Relaxed structures from a DFT study of an O vacancy in amorphous In-Ga oxide (In:Ga = 2:1)

They can include metastable forms and reference structures, such as a clean host or a free molecule. Learned potentials proposed many of the starting structures, and made any amorphous part.

A periodic cell (Ga24In48O107, charge +2), relaxed in r2SCAN:
179
Lattice="13.109 0 0 0 13.109 0 0 0 13.109" pbc="T T T"
In 10.444 1.166 0.043
O 5.712 6.884 0.097
O 1.587 9.854 0.215
In 3.667 10.318 0.309
O 0.993 5.078 0.55
In 0.274 11.44 0.455
O 8.888 12.726 0.504
O 8.756 2.265 0.657
O 4.328 2.924 0.826
O 7.13 4.299 0.754
In 4.598 0.739 0.948
Ga 10.498 9.169 0.852
O 1.003 2.217 0.997
O 10.802 4.6 0.959
O 11.368 7.515 0.989
O 3.291 12.248 1.007
In 7.107 9.323 1.104
In 0.527 7.252 1.357
In 12.701 3.863 1.451
In 2.751 4.622 1.602
O 11.849 10.301 1.578
In 7.568 0.793 1.811
In 9.03 3.997 1.811
O 4.984 9.605 1.774
O 9.079 10.098 1.75
Ga 5.722 3.784 1.861
O 2.609 6.884 1.928
In 4.72 7.333 1.937
In 10.324 11.95 1.939
O 11.212 0.752 2.125
O 5.983 12.514 2.066
O 8.924 6.102 2.177
O 0.79 12.349 2.282
O 4.604 5.137 2.423
O 6.7 7.835 2.533
In 0.144 1.229 2.595
O 12.618 5.83 2.605
Ga 10.785 6.528 2.559
Ga 2.581 12.599 2.713
O 3.624 1.035 2.934
O 6.327 2.36 2.944
O 0.716 8.591 2.962
O 1.736 3.787 3.204
O 8.821 0.067 3.307
O 12.118 2.956 3.306
O 10.365 8.37 3.338
Ga 7.678 6.63 3.467
In 5.398 10.99 3.509
O 9.162 3.113 3.629
In 12.424 9.899 3.641
Ga 9.338 9.935 3.743
O 6.677 5.078 3.757
O 3.261 11.236 3.764
In 2.128 7.412 3.926
O 10.746 11.178 3.927
In 10.411 1.524 4.001
O 7.579 10.57 4.098
O 4.202 7.152 4.205
O 1.304 0.992 4.319
O 10.716 5.836 4.343
Ga 4.894 5.395 4.448
In 4.975 1.362 4.511
In 12.599 4.739 4.455
Ga 2.283 2.695 4.596
In 7.491 3.401 4.73
O 4.135 3.763 4.911
O 0.507 11.281 5.044
O 5.698 12.541 5.022
O 7.92 7.354 5.136
In 7.827 12.601 5.112
Ga 2.299 10.746 5.248
O 1.064 6.221 5.263
In 10.247 7.571 5.345
O 11.817 0.939 5.504
O 2.368 8.907 5.483
Ga 0.278 13.057 5.494
O 12.155 8.733 5.553
O 5.278 9.782 5.561
O 9.482 9.592 5.709
O 9.198 0.955 5.762
O 1.055 3.517 5.821
O 3.379 1.661 5.933
O 6.564 1.962 5.868
In 7.382 9.379 5.966
O 11.519 3.934 6.138
O 8.053 4.71 6.227
O 5.34 5.985 6.221
In 4.434 7.979 6.333
Ga 7.125 6.235 6.74
In 0.785 8.089 6.674
In 11.288 10.245 6.693
O 3.002 11.568 6.749
Ga 1.228 5.077 6.856
O 7.377 11.369 6.949
In 12.678 2.466 6.982
In 5.19 11.527 6.996
Ga 10.383 0.43 7.052
In 4.102 3.429 7.059
In 9.935 4.725 7.092
O 0.8 0.598 7.192
O 9.645 6.88 7.176
O 6.597 8.032 7.39
O 11.467 12.095 7.416
O 2.911 5.091 7.585
O 0.136 6.393 7.622
In 2.906 0.453 7.699
In 7.329 2.111 7.842
O 0.518 9.856 7.791
O 2.975 7.886 7.927
O 5.039 0.32 8.114
O 5.777 3.485 8.243
O 8.831 0.366 8.286
O 11.342 1.48 8.296
O 8.939 3.353 8.428
O 0.42 3.867 8.438
O 10.713 9.337 8.469
In 2.498 10.225 8.648
O 4.572 10.288 8.624
O 3.045 2.344 8.683
O 7.124 5.883 8.719
Ga 10.299 7.535 8.782
O 10.636 5.45 9.011
Ga 3.013 6.335 8.968
In 8.003 11.696 8.987
In 12.912 12.945 8.964
Ga 7.012 7.809 9.218
O 2.093 12.302 9.351
Ga 1.521 2.857 9.521
In 12.702 5.603 9.457
O 7.439 9.742 9.539
In 12.531 9.52 9.609
In 9.697 1.851 9.714
Ga 5.882 4.67 9.7
O 8.811 7.542 9.943
In 8.857 5.167 10.049
O 11.849 7.567 9.979
In 5.373 1.028 10.112
O 0.454 1.467 10.076
O 4.434 5.814 10.052
O 1.6 6.084 10.142
O 7.465 1.7 10.163
O 12.183 11.465 10.223
O 1.401 9.423 10.29
O 6.395 12.231 10.342
In 5.475 10.174 10.531
O 5.794 8.036 10.606
O 5.401 3.112 10.865
O 9.101 11.385 10.906
O 10.518 0.64 11.111
O 9.494 3.361 11.23
O 7.118 4.962 11.201
Ga 2.665 12.544 11.155
O 1.715 3.455 11.306
In 8.685 9.286 11.265
Ga 10.82 11.936 11.334
O 3.728 0.969 11.505
O 12.342 5.171 11.503
O 3.81 11.107 11.485
Ga 4.622 6.889 11.697
In 3.715 3.294 11.939
Ga 1.444 5.439 11.893
Ga 1.775 8.684 11.878
In 7.369 2.877 12.023
O 9.694 5.861 11.988
In 11.414 7.155 11.992
O 10.721 9.285 12.077
In 0.539 1.681 12.151
Ga 10.845 4.234 12.204
O 3.541 8.331 12.215
In 7.455 12.335 12.163
O 1.153 12.773 12.175
O 0.594 7.349 12.373
O 6.771 10.366 12.419
O 3.333 5.354 12.492
O 11.855 2.652 12.717
O 6.436 1.02 12.918
In 7.712 6.226 12.955
O 8.435 8.176 13.049
O 11.493 12.273 13.03

A periodic cell (Ga24In48O107, charge +2), relaxed in HSE06:
179
Lattice="13.109 0 0 0 13.109 0 0 0 13.109" pbc="T T T"
In 10.44 1.159 0.054
O 5.654 6.822 0.057
O 1.625 9.918 0.204
In 3.694 10.331 0.289
In 0.303 11.474 0.458
O 8.928 12.71 0.534
O 0.882 5.135 0.567
O 8.751 2.258 0.658
O 4.422 2.8 0.815
O 7.138 4.299 0.762
O 10.766 4.539 0.912
Ga 10.551 9.184 0.873
In 4.699 0.703 1.03
O 0.941 2.25 0.969
O 11.326 7.5 1.027
O 3.368 12.253 1.016
In 7.11 9.309 1.096
In 12.646 3.864 1.448
In 0.479 7.21 1.371
In 2.708 4.642 1.581
O 11.875 10.333 1.588
O 9.094 10.062 1.742
In 7.621 0.796 1.82
Ga 5.712 3.753 1.848
In 9.021 3.992 1.81
O 5.003 9.603 1.753
O 2.588 6.876 1.93
In 4.699 7.297 1.908
In 10.352 11.95 1.95
O 11.237 0.747 2.134
O 6.059 12.504 2.083
O 8.943 6.072 2.249
O 0.838 12.405 2.252
O 4.591 5.101 2.409
O 6.681 7.779 2.474
In 0.17 1.265 2.598
O 12.554 5.808 2.634
Ga 10.762 6.559 2.631
Ga 2.618 12.594 2.707
O 3.679 0.997 2.977
O 6.346 2.357 2.962
O 0.676 8.552 2.971
O 1.762 3.761 3.177
O 8.843 0.051 3.313
O 12.115 2.966 3.309
O 10.376 8.382 3.374
Ga 7.655 6.628 3.474
In 5.411 10.997 3.505
O 9.159 3.094 3.623
Ga 9.335 9.937 3.733
In 12.425 9.89 3.658
O 6.654 5.086 3.787
O 3.284 11.219 3.753
In 2.113 7.405 3.923
O 10.749 11.162 3.915
In 10.415 1.511 4
O 7.575 10.556 4.089
O 4.177 7.146 4.18
O 1.308 1.021 4.319
Ga 4.872 5.4 4.444
O 10.719 5.871 4.422
In 12.569 4.742 4.473
In 5 1.366 4.552
Ga 2.293 2.716 4.603
In 7.503 3.427 4.725
O 4.095 3.799 4.95
O 0.537 11.296 5.003
O 5.732 12.549 5.021
O 7.917 7.379 5.124
In 7.85 12.575 5.113
Ga 2.316 10.742 5.24
O 1.046 6.232 5.273
In 10.219 7.605 5.374
O 11.833 0.961 5.489
O 2.36 8.898 5.481
Ga 0.285 13.066 5.476
O 12.142 8.763 5.574
O 5.277 9.779 5.569
O 9.219 0.906 5.749
O 9.466 9.62 5.715
O 1.057 3.535 5.825
O 3.395 1.669 5.931
O 6.576 2.023 5.897
In 7.371 9.387 5.961
O 11.531 3.954 6.165
O 8.048 4.728 6.243
O 5.329 6.038 6.204
In 4.416 7.987 6.322
In 0.767 8.101 6.661
In 11.249 10.248 6.706
O 3.021 11.567 6.731
Ga 7.101 6.243 6.754
Ga 1.225 5.088 6.867
O 7.375 11.368 6.946
In 12.679 2.47 6.974
In 5.196 11.533 6.994
Ga 10.399 0.423 7.053
In 4.053 3.437 7.077
In 9.946 4.768 7.079
O 0.808 0.599 7.173
O 9.648 6.904 7.194
O 6.622 8.044 7.386
O 11.52 12.099 7.358
O 2.895 5.105 7.628
In 2.903 0.44 7.683
O 0.19 6.422 7.665
O 0.559 9.838 7.806
In 7.313 2.25 7.85
O 3.01 7.894 7.955
O 5.003 0.299 8.115
O 8.895 0.336 8.297
O 11.356 1.478 8.282
O 5.719 3.558 8.252
O 8.979 3.376 8.402
O 0.397 3.871 8.443
O 10.748 9.332 8.473
O 2.989 2.335 8.641
O 4.577 10.32 8.627
O 7.102 5.904 8.74
In 2.515 10.2 8.66
Ga 10.313 7.54 8.802
In 12.939 12.913 8.924
O 10.635 5.475 9.01
Ga 2.981 6.351 9.007
In 8.043 11.707 8.981
Ga 7.047 7.848 9.195
O 2.083 12.276 9.33
Ga 1.476 2.819 9.504
In 12.703 5.618 9.47
O 7.475 9.774 9.527
In 12.559 9.514 9.607
In 9.703 1.85 9.68
Ga 5.841 4.693 9.744
O 8.813 7.56 9.938
O 7.428 1.772 10.041
In 8.853 5.177 10.035
O 11.85 7.577 10
In 5.396 1.022 10.078
O 0.42 1.425 10.058
O 4.415 5.875 10.123
O 1.594 6.06 10.211
O 12.163 11.465 10.186
O 1.411 9.419 10.307
O 6.462 12.264 10.339
In 5.522 10.26 10.499
O 5.826 8.131 10.571
O 5.387 3.118 10.882
O 9.121 11.353 10.927
O 10.386 0.628 11.132
Ga 2.675 12.535 11.122
O 9.459 3.354 11.195
O 7.124 4.949 11.193
O 1.687 3.375 11.289
In 8.686 9.276 11.277
Ga 10.827 11.955 11.32
O 3.731 0.962 11.392
O 12.332 5.149 11.489
O 3.84 11.116 11.471
Ga 4.7 7.046 11.619
Ga 1.425 5.288 11.907
Ga 1.737 8.686 11.913
In 7.36 2.862 11.996
In 3.698 3.151 11.971
O 9.689 5.853 11.968
In 11.41 7.142 12.015
In 0.502 1.656 12.133
O 10.69 9.244 12.112
Ga 10.823 4.213 12.168
O 3.506 8.314 12.232
In 7.513 12.317 12.176
O 1.196 12.79 12.178
O 0.498 7.436 12.417
O 6.779 10.387 12.427
O 3.226 5.104 12.616
O 11.824 2.618 12.654
O 6.493 0.983 12.882
In 7.671 6.192 12.923
O 8.328 8.133 12.996
O 11.537 12.293 13
